[PBEsol on r2SCAN geometries] restructured form of amorphous SiO2 with F, one impact of a neutral 25 eV Kr atom, normal incidence, aimed 0.1 Å from the highest Si atom, on a line passing 0.89 Å from an F 0.8 Å above the top and 0.10 Å from an Si 0.4 Å below the top, slab at 0 K, at the moment of greatest force on the projectile (remark: not checked against measurements; one trajectory, not a mean; a learned potential made the glass): E_pot relative to the resting slab plus the isolated projectile = 10.51 eV
[RPBE on r2SCAN geometries] fluorinated monoclinic HfO2(-111) with 18.3 F per nm², after 4.6 exchanges per nm² of O for 2 F, one impact of a neutral 50 eV Ar atom, normal impact, aimed 0.1 Å from the top Hf atom, perpendicular distances of the path 1.35 Å to F 1.2 Å above the top and 1.67 Å to F 1.0 Å above the top, slab temperature 0 K, at the largest force on the projectile (remark: not checked against measurements; one trajectory, not a mean): E_pot relative to the resting slab plus the isolated projectile = 34.59 eV
[HSE06 on r2SCAN geometries] bare Si(100)-p(2×2) surface with asymmetric dimers, one impact of a neutral 25 eV Br atom, θi = 0° from the normal, aim point 0.1 Å off the topmost Si, impact parameter b = 0.10 Å (top Si) and 1.82 Å (Si, 1.4 Å deep), T_slab = 0 K, at peak projectile force F_max (remark: not checked against measurements; one trajectory, not a mean): E_pot relative to the resting slab plus the isolated projectile = 4.46 eV
[DFT-r2SCAN] β-Si3N4(0001) with 6.0 NH2 and 6.0 NH per nm², after adding 5.3 HCl per nm², one impact of a neutral 50 eV Ar atom, incident along the normal, aimed at a point 0.1 Å from the highest Si atom, on a line that passes 1.22 Å from H 4.1 Å above the top and 0.33 Å from H 3.1 Å above the top, slab at 0 K, at the moment of the greatest force on the projectile (remark: not checked against measurements; one trajectory, not a mean): E_pot relative to the resting slab plus the isolated projectile = 10.21 eV